DFT results

rev-vdW-DF2 predicts that atomic H adsorbed on Mo(110) precovered with 6.2 Br per nm² (1.12 nm² cell) has a d(H_ads–Mo_surf), shortest of 1.91 Å.